Simulation summary

With r2SCAN, we obtain for SrPd4Si2 in P42/mnm, #136 a 450 nm reflectance of 51 %, a 550 nm reflectance of 57 %, a 633 nm reflectance of 64 % and a 650 nm reflectance of 64 %.
Calculations on CaLaCuSe2S in Cmcm, #63 with r²SCAN+SOC yield a r2SCAN Eg w/ SOC of 1.39 eV.
With r²SCAN+rVV10, we obtain for Rb2Tl2PbBr6 in C2/m, #12 an average partial charge on rubidium by Bader partitioning of 0.84 e, an average partial charge on thallium by Bader partitioning of 0.68 e, an average partial charge on lead by Bader partitioning of 1.19 e and an average partial charge on bromine by Bader partitioning of -0.70 e.
With r²SCAN+rVV10, we obtain for Rb2MgSiS4 in Fddd, #70 a mean Rb Bader volume of 30.4 Å^3, a mean Mg Bader volume of 5.9 Å^3, a mean Si Bader volume of 5.7 Å^3 and a mean S Bader volume of 38.4 Å^3.
With HSE06, we obtain for Tl2NiAsF6 in P-1, #2 a computed minimum direct energy gap of 2.20 eV and a computed electronic band gap Eg with SOC included of 1.93 eV.
Calculations on BaTlBi in P3m1 with r²SCAN+rVV10 shifted to the HSE06 gap yield a computed absorption edge offset above Eg of 0.24 eV, an absorption threshold for vertical transitions at α = 10 μm⁻¹ of 1.05 eV, a linear absorption coefficient (direct transitions, 589 nm) of 46 per μm and a η_max of an ideal 0.5 μm thick solar cell (direct transitions only) of 21.8 %.
Calculations on Sr4CaMn2O6S2 in P-4m2, #115 with HSE06 yield a computed minimum direct energy gap of 0.95 eV.
Calculations on CsUTiTe5 in Pmma, #51 with r²SCAN+rVV10 yield a barycentre of the filled part of the Ti 3d band referenced to the Fermi energy of -2.29 eV, a 5s orbital population per Te atom (occupied states) of 1.8, a barycentre of the filled part of the Te 5s band referenced to the Fermi energy of -11.03 eV, a 5p orbital population per Te atom (occupied states) of 4.4 and a barycentre of the filled part of the Te 5p band referenced to the Fermi energy of -2.56 eV.
With r2SCAN, we obtain for LaAuO2 in Immm an electron band mass of 0.61 m_e.
With r²SCAN+U, we obtain for CuMnP2O7 in C2 a convex hull distance ΔE_hull of 30 meV per atom and a density of 3.95 g/cm3.
With r2SCAN, we obtain for beta-ZrSi in Cmcm a modulus of rigidity of 98.2 GPa, an elastic modulus (E) of 242 GPa, a Poisson's coefficient ν of 0.23, a density of 5.62 g/cm3, a K of 149 GPa and an elastic anisotropy (universal index) of 0.55. When ZrSi (phase not stated) is measured, the density is 5.56 g/cm³ (X-ray).
Calculations on LiSmO2 in P21/c, #14 with r²SCAN shifted to the HSE06 gap yield a refractive index at 6° from [001] at a wavelength of 589 nm of 1.97, a refractive index nearly perpendicular to (100) at a wavelength of 589 nm of 1.98 and a refractive index nb at 589 nm of 1.99.
Calculations on ordered PtIn0.5Al0.5 in P63/mmc, #194 with r2SCAN yield a principal component of the electric field gradient at the indium site of 3.94 ×10²¹ V/m², a (Vxx − Vyy)/Vzz at the In site of 0.00, an In NQCC (absolute value) of 73.6 MHz, a maximum indium nuclear quadrupole resonance (NQR) frequency of 12.3 MHz, a principal component of the electric field gradient at the aluminum site of 4.07 ×10²¹ V/m² and a (Vxx − Vyy)/Vzz at the Al site of 0.00.
Calculations on Cs3Pr2PmS6 in C2/m with r²SCAN+rVV10 shifted to the HSE06 gap yield a refractive index n for 589 nm light polarised normal to (001) of 2.22, a refractive index nb at 589 nm of 2.32 and a refractive index n along [100] at λ = 589 nm of 2.32.
Calculations on BaPdAgSb2 in P4/nmm with r²SCAN+rVV10 yield an Im ε_inter at ħω = 3 eV of 11 and an Im ε_inter at ħω = 5 eV of 7.2.
With r2SCAN, we obtain for MnPdCuGa in F-43m, #216 an average partial charge on manganese by Bader partitioning of 0.80 e, an average partial charge on palladium by Bader partitioning of -0.87 e, an average partial charge on copper by Bader partitioning of -0.19 e and an average partial charge on gallium by Bader partitioning of 0.27 e.
With r2SCAN, we obtain for TiVAl2 in I4/mmm, #139 an Im ε_inter at ħω = 0.5 eV of 33, an Im ε_inter at ħω = 0.75 eV of 39, an Im ε_inter at ħω = 1 eV of 24, an Im ε_inter at ħω = 1.25 eV of 21, an Im ε_inter at ħω = 1.5 eV of 23 and an Im ε_inter at ħω = 2 eV of 21.
Calculations on K3CdB5O10 in P21/c, #14 with r2SCAN yield a 3p orbital population per K atom (occupied states) of 6.0, a centroid of the occupied K 3p PDOS (E_VBM = 0) of -11.47 eV, a 4d orbital population per Cd atom (occupied states) of 9.9, a centroid of the occupied Cd 4d PDOS (E_VBM = 0) of -5.92 eV, a 2p orbital population per B atom (occupied states) of 1.1 and a centroid of the occupied B 2p PDOS (E_VBM = 0) of -4.77 eV.
With r²SCAN+rVV10, we obtain for BaGe3Se4 in Pm, #6 an effective mass of holes at 2° to the bc-plane normal of 0.97 m_e, a hole effective mass along the b axis of 0.98 m_e and a hole eff. mass (2° from c) of 1.5 m_e.
With HSE06, we obtain for LiAmVF6 in P-31c, #163 a computed band-gap energy of 0.64 eV.
With r2SCAN, we obtain for ZrCoIr in Imma, #74 a density of states at the Fermi energy including spin-orbit interaction of 0.62 per eV per atom and an E_coh with spin-orbit coupling of 6.13 eV/atom.
Calculations on NbNi2Pt2 in C2/c with r2SCAN yield a principal component of the electric field gradient at the niobium site of -3.79 ×10²¹ V/m², a (Vxx − Vyy)/Vzz at the Nb site of 0.78, a Nb NQCC (absolute value) of 29.4 MHz, a maximum niobium nuclear quadrupole resonance (NQR) frequency of 4.64 MHz, a principal component of the electric field gradient at the nickel site of -2.53 ×10²¹ V/m² and a (Vxx − Vyy)/Vzz at the Ni site of 0.25.
Calculations on Zr3Ti2Ge3 in P63/mcm, #193 with r2SCAN yield a partial DOS of Zr 4d states at EF per eV and Zr atom of 0.48, a partial DOS of Ti 3d states at EF per eV and Ti atom of 0.94, a partial DOS of Ge 4s states at EF per eV and Ge atom of 0.004 and a partial DOS of Ge 4p states at EF per eV and Ge atom of 0.060.
Calculations on Ca2PtScO6 in P21/c with r2SCAN yield a K/μ of 2.18, a longitudinal elastic wave velocity (vl) of 6.84 km s⁻¹, a vt of 3.65 km s⁻¹, a mean sound speed of 4.08 km s⁻¹, a θD of 532 K and a κ_min of 1.5 W/m-K.
Calculations on PdAuZn2 in P4/mmm, #123 with r2SCAN yield a volume per atom of 14.8 Å^3/atom.
Calculations on jarosite (KFe3(SO4)2(OH)6) with r²SCAN+U yield a Nv at 300 K of 5.7e+19 per cm³, an energy separation to the next valence band of the same spin of 0.62 eV and an absolute energy difference between the majority- and minority-spin VBMs of 0.47 eV.
Calculations on Sr2CeNpAs4 in P2/m with r²SCAN+rVV10 yield a Np–As nearest-neighbor distance of 2.90 Å, a Ce–As nearest-neighbor distance of 2.93 Å and a Sr–As nearest-neighbor distance of 3.16 Å.
With r2SCAN, we obtain for V3PdAg in I4mm, #107 a volume per atom of 14.7 Å^3/atom.
With r2SCAN, we obtain for MgFeGe2 in Cmcm, #63 a mean Mg Bader volume of 6.1 Å^3, a mean Fe Bader volume of 15.5 Å^3 and a mean Ge Bader volume of 20.4 Å^3.
Calculations on GeF2 in Pnma, #62 with HSE06 yield a computed band-gap energy of 5.21 eV.
With r2SCAN, we obtain for Sr2PdPt in P21/m, #11 a 4d orbital population per Pd atom (occupied states) of 9.7, a barycentre of the filled part of the Pd 4d band referenced to the Fermi energy of -2.27 eV, a 5d orbital population per Pt atom (occupied states) of 9.5 and a barycentre of the filled part of the Pt 5d band referenced to the Fermi energy of -2.33 eV.
With r²SCAN+rVV10, we obtain for Zr5Se8 in Cm, #8 a partial DOS of Zr 4d states at EF per eV and Zr atom of 0.89 and a partial DOS of Se 4p states at EF per eV and Se atom of 0.13.